First-principles data

| crystal | system | method | remark | long-range migration barrier from the lowest-energy site, charge state +1 [eV] |
|---|---|---|---|---|
| hydrogen interstitial (H_i) in amorphous In-Zn oxide with In:Zn = 1:1 | 162-atom sample no. 6 | HSE06 (relaxed in HSE06) | a learned potential made the glass; the activation energy is too high, to judge by measurements; the highest saddle's energy is only estimated | 1.18 |